Simulation summary

formula & symmetry & case & method & remark & result \\
\hline
isolated Bi atom on substrate-free 1H-MoSe$_{2}$ single layer with a through-thickness Se divacancy, one Se atom missing from each face at the same lateral site & - & at its adsorption site & r²SCAN+rVV10 & - & Bader partial charge of bismuth 0.21 e; m$_{Hirshfeld}$(Bi) 0.23 μB; total magnetisation 1 μB; closest Bi–Mo distance 2.85 angstrom \\
shorted capacitor of polar (Pca21) Hf0.5Zr0.5O2 (001) on Ti-ended TiN(111) and under W(110) & - & 8 cation planes thick, ordered alloy, rock-salt TiN and bcc W strained to fit the film, abrupt single-domain model, polarization counted from cubic fluorite, polarized toward the top interface & r²SCAN+rVV10 & the same calculation in HSE06 missed its lab check & electron Schottky barrier height with polarization pointing away from the interface 1.13 eV; n-type Schottky barrier with polarisation pointing towards the interface 1.88 eV; φ$_{Bp}$ at the interface where P points from the electrode into the film 3.50 eV; hole barrier height for polarization directed toward the interface 2.75 eV \\
Ga$_{2}$O$_{3}$ (amorphous) & - & Ga atom (bonded to 5 O; 3.21 Å from the defect) at interstitial H (charge -1; as a hydroxyl; nearest metals Ga at 2.3 Å, Ga at 2.5 Å, Ga at 2.6 Å, Ga at 2.9 Å and Ga at 3.2 Å) & HSE06 on r²SCAN geometries & such values missed their lab check; a learned potential made the glass; metals trap two of the electrons, and in HSE06 such forms are almost never as stable as charge +1; includes a lasting rearrangement of the glass & ⁷¹Ga quadrupolar coupling constant C_Q 21.6 MHz \\
dissociative ionization of gaseous ZrOCl into ZrCl + O⁺ + 2 e⁻ by electron impact & - & - & ωB97M-V//ωB97X-D3(BJ) & not checked against measurements; a ground state's spin is unsure & E$_{th}$ (thermochemical, 0 K) 21.56 eV \\
(100)-(2×1) Si$_{0.5}$Ge$_{0.5}$ with one F on each dimer atom & - & etch step (*Ge)2SiF2 + F2(g) → (*Ge)SiF3 + *GeF (F2 breaking the Si-Ge back bond; once the site has reacted with 1 F2), reactant-state bonds at one Si centre: r(Si–F) = 1.58/1.59 Å, r(Si–Ge) = 2.37/2.37 Å, cell area = 1.22 nm² & RPBE//r²SCAN+rVV10 & not checked against measurements; one random arrangement of the alloy & pre-reaction adsorption energy, negative for a bound state 0.17 eV; product energy with respect to the separated reactants -5.87 eV; product energy relative to the isolated reactants, at the most favourable site found -6.13 eV \\
amorphous InGaZnO4 & - & O atom (bonded to 1 In, 1 Ga and 1 Zn; to 2 In, 1 Ga and 1 Zn without the defect; 3.05 Å from the defect) at interstitial H (charge -1; as a hydroxyl; nearest metals Zn at 2.3 Å, Zn at 2.5 Å, Zn at 2.6 Å, In at 2.7 Å and Ga at 3.3 Å) & DFT-r2SCAN & not checked against measurements; a learned potential made the glass; it may ionize in a larger cell; metals trap two of the electrons, and in HSE06 such forms are almost never as stable as charge +1; without the cell's charged background, about 0.2 eV higher per unit of positive charge; with the core hole its sign may differ & initial-state O 1s core-level binding energy shift relative to the O average in the defect-free film -0.46 eV; initial-state ΔBE(O 1s) vs. the same atom without the defect -0.76 eV \\
bare Cu(111) surface & - & reaction Hf(MeCp)2Me(OMe) → Hf(MeCp)2(OMe)* + Me* (Hf(MeCp)2Me(OMe) = methoxo(methyl)bis(methylcyclopentadienyl)hafnium) at a full inhibitor layer of 3-hexyne (bound by hexyne → C6H9* + ½ H2; 2.7 per nm²), 1.48 nm² of surface per supercell & r²SCAN+rVV10 & not checked against measurements; a product has no bond to the surface, and might desorb; the inhibitors move aside, over an unknown barrier & ΔE$_{r}$ for forming the adsorbed products from the non-interacting reactants 0.70 eV \\
gas-phase ligand exchange Ir(acac)(CO)2 + SiH3N(CH3)2 → Ir(N(CH3)2)(CO)2 + SiH3OC(CH3)(CHC(CH3)(O)) & - & acac: acetylacetonate & r²SCAN-D4//ωB97X-D3(BJ) & not checked against measurements; a far lower saddle may exist & TS enthalpy at 298 K relative to separated reactants (singlet pathway, step 2 of 2) 71.4 kJ mol⁻¹ \\
CH$_{4}$ on clean GaN(10-10) & - & undissociated, 1.01 molecules/nm² & r²SCAN+rVV10 & - & d$_{min}$(C_ads···Ga_surf), nonbonded 2.81 angstrom; maximum adsorption-induced C–H bond length change 0.010 angstrom \\
the reaction Ni(CO)4* → Ni(CO)3* + CO* on Al/Ni-terminated NiAl(110) precovered with 3.2 CH3 per nm² & - & 0.94 nm² cell & r²SCAN+rVV10//rev-vdW-DF2 & the same calculation in rev-vdW-DF2 missed its lab check on clean surfaces' barriers; it binds differently on the clean surface & transition-state energy relative to that on the clean surface, both referenced to the gas phase -1.57 eV \\
decomposition of adsorbed CHCCHCHCCHC to adsorbed CCHCHCCHC and adsorbed CH on the Ru(10-11) surface & - & - & optB88-vdW//rev-vdW-DF2 & not checked against measurements & ΔE$_{rxn}$ (species adsorbed separately) -1.24 eV \\
exchange reaction WOCl$_{4}$(g) + Si$_{2}$H$_{6}$(g) → WH(O)Cl$_{3}$(g) + SiH$_{3}$SiH$_{2}$Cl(g) & - & - & transition-state theory with Eckart tunneling on CCSD(T)//ωB97X-D3(BJ) & not checked against measurements; part of the path wasn't followed, so the barrier may be higher; its basis overbinds saddles with such heavy atoms, so the barrier is probably too low & log10 k$_{HPL}$ at 100 °C (k in cm³/molecule/s) -25.3; log10 k$_{HPL}$ at 200 °C (k in cm³/molecule/s) -23.0; log10 k$_{HPL}$ at 300 °C (k in cm³/molecule/s) -21.5; log10 k$_{HPL}$ at 400 °C (k in cm³/molecule/s) -20.4 \\
the gas-phase ion-pair formation e⁻ + AlH3(OMe2) → AlH3⁻ + Me2O⁺ + e⁻ & - & - & B2GP-PLYP-D3(BJ)//ωB97X-D3(BJ) & not checked against measurements & E$_{th}$ (thermochemical, 0 K) 10.52 eV \\
polar orthorhombic (Pca21) Hf0.5Zr0.5O2 with Al on 3.12% of the cation sites and Ta on 3.12% of the cation sites & - & stress-free, one quasi-random Hf15Zr15AlTaO64 cell, lowest unconstrained path found for polarization reversal in 32 formula units & HSE06 on r²SCAN+rVV10 geometries & - & theoretical energy band gap (at the transition state) 5.61 eV \\
amorphous Si2N2O & - & one He atom & r²SCAN+rVV10 & not checked against measurements; a learned potential made the glass & overall permeation barrier along the optimal minimum-energy path (MEP) through the glass, referenced to the isolated gas species (5-cell median) 0.93 eV; permeation activation energy E$_{P}$ including zero-point energy (highest point of the easiest path across the glass, gas-phase reference, 5-cell median) 1.00 eV; activation energy for diffusion, from the most stable site to the top of the easiest path through the glass (median of 5 cells) 0.87 eV; activation energy for diffusion with ZPE correction (peak of the most favourable route through the glass, measured from the lowest-energy site, median across 5 cells) 0.91 eV \\
amorphous mixed oxide of indium, gallium and zinc in the atomic proportions 1:3:6 & - & Zn atom (neighbours O at 1.95, 1.96, 2.14 and 2.18 Å; nearest metal Zn at 2.91 Å; 1.96 Å from the defect) at an O vacancy (charge +1; the missing O was bonded to 4 Zn; nearest metals Zn at 1.9 Å, Zn at 2.0 Å, Zn at 2.3 Å, Zn at 2.5 Å and Zn at 2.6 Å) & HSE06 on r²SCAN geometries & a learned potential made the glass; it may ionize in a larger cell; this form is never the stable one in HSE06 & atomic s spin population ρ$_{s}$ in the PAW sphere 0.030 electrons; l = 1 projected spin population in the atom's PAW augmentation sphere 0.026 electrons; d-projected spin population within the atomic PAW sphere 0.006 electrons \\
fluorine incorporated in place of oxygen in an amorphous In-Zn-O network (In-to-Zn ratio of 2 to 1) & - & at an O site originally bonded to Zn at 1.87 Å, In at 2.04 Å, Zn at 2.05 Å & DFT-r2SCAN & a learned potential made the glass; not checked against measurements; one site in one model & energy of the oxygen vacancy filling reaction with half a molecule of F$_{2}$ (defect charge 0 unfilled and +1 filled, Fermi level at the conduction band minimum, negative if favoured) -4.56 eV; energy of the oxygen vacancy filling reaction with half a molecule of F$_{2}$ (defect charge +2 unfilled and +1 filled, Fermi level at the conduction band minimum, negative if favoured) -4.93 eV \\
amorphous In-Ga-Zn oxide (In:Ga:Zn = 1:3:2) & - & Ga atom (neighbours O at 1.85, 1.88 and 1.89 Å; H at 1.58 Å; nearest metal Zn at 2.91 Å; 1.58 Å from the defect) at interstitial H (charge -1; as H on metal; nearest metals Ga at 1.6 Å, Ga at 2.5 Å, Zn at 2.8 Å, Zn at 2.9 Å and Zn at 3.4 Å) & r²SCAN ΔSCF & not checked against measurements; a learned potential made the glass; usually not the lowest form at this charge; includes a lasting rearrangement of the glass; without the cell's charged background, about 0.2 eV higher per unit of positive charge & core-electron binding energy shift ΔCEBE of Ga 2p from the Ga mean in the defect-free film -0.52 eV \\
gas-phase reaction PMe2Et → PMe2 + Et & - & - & r²SCAN-D4//PBE0-D3(BJ) & - & ΔH$_{diss}$(298 K) of the bond 267.0 kJ mol⁻¹ \\
the reaction MoO2I2* → MoOI2* + O* on Si-terminated Mo3Si(110) & - & - & harmonic transition-state theory on rev-vdW-DF2 & this method missed its lab check on barriers; it probably has a faster way to split & base-10 logarithm of the forward reaction rate constant in s⁻¹ at 200 °C 5.6; base-10 logarithm of the forward reaction rate constant in s⁻¹ at 300 °C 7.0; base-10 logarithm of the forward reaction rate constant in s⁻¹ at 400 °C 7.9; log10 k$_{b}$ (s⁻¹ per site, unit coverages) at 300 °C 6.9; log10 of the reaction probability per incident gas molecule at 300 °C 0.0 \\
reaction of the OH⁻ anion with SiHF$_{2}$–GeH$_{3}$ (model compound for SiGe) that cleaves the Si–Ge linkage in water & - & 3 added explicit waters, c(etchant) = 1 mol/L, along the associative path & ωB97M-V/SMD//B3LYP-D4 & this method missed its lab check; the change with temperature is unreliable; rough, as its top isn't a saddle; ωB97M-V's barriers for Ge and SiGe are far above those from measured etch rates & Δ‡G at 80 °C (greatest increase from the reactants or any preceding local minimum) 47.7 kJ mol⁻¹; common logarithm of the transition-state theory (TST) rate per bond per second in 1 molar etchant at 80 °C 5.8 \\
SiO$_{2}$ on Si$_{0.75}$Ge$_{0.25}$(110) pseudomorphic to Si & - & Si dangling bond (backed by three Si, a centre of the Pb family) near the interface, located in Si$_{0.75}$Ge$_{0.25}$, interface 2 at a distance of 0.8 Å & HISS & one site in one model; the same calculation in HSE06 failed its lab check on Si and SiC & thermodynamic charge-state transition energy (+1/0) from the valence band top of Si$_{0.75}$Ge$_{0.25}$ 0.02 eV \\
isolated neutral H–Mo atom pair & - & lowest-energy state found, with respect to the isolated atoms & scalar-relativistic PBE0 & not checked against measurements & interaction energy at a separation of 0.6 Å 63.21 eV; interaction energy at a separation of 0.7 Å 36.72 eV; interaction energy at a separation of 0.8 Å 21.62 eV; interaction energy at a separation of 0.9 Å 12.58 eV; interaction energy at a separation of 1 Å 6.937 eV; interaction energy at a separation of 1.1 Å 3.317 eV \\
anatase TiO2 with 1 Y for Ti and 1 Ta for Ti in 16 formula units & - & lowest arrangement found, stress-free, space group P1, the ideal anatase cell's axes a ≤ b, single domain at 0 K and fixed strain & DFT-PBEsol & the same calculation in r2SCAN+rVV10 missed its lab check; the cell is polar, so this may be a frozen ferroelectric's response & smallest eigenvalue of the static dielectric tensor 27.2; middle eigenvalue of the static dielectric tensor 58.2; largest principal zero-frequency dielectric constant 66.3 \\
bare Si(100), with buckled dimers (p(2×2)) versus amorphous HfO2 with 6.7 OH per nm² & - & initial uptake of PH3 with no inhibitor, precursor at 10 Pa & transition-state theory on HSE06-D3(BJ)//r²SCAN+rVV10 (no better than guessing on published processes) & r2SCAN+rVV10 missed its lab check on sticking probabilities; first steps on ideal surfaces, not a film's selectivity; one patch of a glass that a learned potential made; the limits are for a further step that takes 1 s or no time; this approach missed its lab check on selectivity; uptake on HfO2 may be too low; uptake on bare Si may be too low & lower bound on log10 of the uptake rate on bare silicon relative to HfO$_{2}$ at 400 °C 4.6; lower bound on log10 of the uptake rate on bare silicon relative to HfO$_{2}$ at 500 °C 2.8; lower bound on log10 of the uptake rate on bare silicon relative to HfO$_{2}$ at 600 °C 1.1; log10 uptake rate ratio (bare Si/HfO$_{2}$, 400 °C, upper bound) 15.7; log10 uptake rate ratio (bare Si/HfO$_{2}$, 500 °C, upper bound) 15.1; log10 uptake rate ratio (bare Si/HfO$_{2}$, 600 °C, upper bound) 13.7 \\
BCl$_{3}$ on F-functionalized α-cristobalite SiO$_{2}$(101) (4.9 F per nm²) & - & undissociated, 0.61 molecules/nm² & RPBE-D3//r²SCAN+rVV10 & not checked against measurements & E$_{ads}$ (negative for stable adsorption) -0.29 eV \\
Pd & Fm-3m, no. 225 & fluorine interstitial at an edge dislocation with Burgers vector b = 1/2⟨110⟩, 1/2⟨110⟩(111) slip system, dislocation line along ⟨112⟩, one defect every 9.5 Å along the dislocation & DFT-PBEsol & - & nearest-neighbor distance of F in the bulk 2.04 angstrom; Lowdin charge of F, bulk -0.47 e \\
gas-phase dissociative electron attachment e⁻ + SiCl2(OiPr) → SiCl(OiPr) + Cl⁻ & - & - & r²SCAN-D4//ωB97X-D3(BJ) & not checked against measurements & E$_{th}$ (thermochemical, 0 K) -0.56 eV \\
wurtzite Al$_{0.67}$Sc$_{0.33}$N alloyed with Zn and Si at 2.08% and 2.08% of the cation sites, respectively & - & fully relaxed, single Al$_{30}$Sc$_{16}$SiZnN$_{48}$ SQS, single domain & DFT-r2SCAN & not checked against measurements & elastic constant C$_{11}$ 309 GPa; elastic constant C$_{12}$ 146 GPa; elastic constant C$_{13}$ 130 GPa; elastic constant C$_{33}$ 214 GPa; elastic constant C$_{44}$ 100 GPa \\
isolated neutral Se–Os atom pair & - & lowest-energy state found, with respect to the isolated atoms & scalar-relativistic PBE0 & not checked against measurements; lacks spin-orbit coupling, which matters here & interaction energy at a separation of 1.1 Å 126.4 eV; interaction energy at a separation of 1.2 Å 77.98 eV; interaction energy at a separation of 1.3 Å 47.41 eV; interaction energy at a separation of 1.4 Å 28.01 eV; interaction energy at a separation of 1.5 Å 15.65 eV; interaction energy at a separation of 1.6 Å 7.823 eV \\
WSi$_{2}$ & I4/mmm, no. 139 & isolated [110] wire in vacuum, 1.65 nm in diameter,, wire stoichiometry W$_{24}$Si$_{48}$, 72 atoms in the 1D unit cell & PBEsol on rescaled r²SCAN geometries & functionals differ widely on its moments; its moments gain little, and may vanish with more k-points & maximum atomic magnetic moment 0.00 μB \\
cyclo-C(CHCH$_{3}$)CHCHCHCH adsorbed on the Al/Ir-terminated IrAl(110) surface & - & - & RPBE//rev-vdW-DF2 & the same calculation in rev-vdW-DF2 missed its lab check & adsorption energy (negative values indicate binding) -0.87 eV; formation energy with CH$_{4}$(g) and H$_{2}$(g) as reference states 8.16 eV \\